- RbCaVF6 (Imma): r2SCAN+U local magnetic moment on V 1.52 μB
- MnPa$_6$Cl$_{15}$ (Fmm2, No. 42): r2SCAN+U+rVV10 local magnetic moment on Mn -1.14 μB